{"formula": "gas-phase reaction WCl5(NH2) → WCl4(NH2) + Cl", "xc": "PBE0-D3(BJ)", "interatomic distance from tungsten to the chlorine atom of the leaving ligand in the reactant [angstrom]": 2.311, "overall Wiberg-Mayer bond order between the leaving ligand and the rest of the complex": 0.89, "relaxed bond stiffness (inverse compliance) of the bond being cleaved [N/m]": 212, "Σq_Bader over the atoms of the leaving ligand, reactant state [e]": -0.49, "unrelaxed electronic dissociation energy [kJ mol⁻¹]": 290}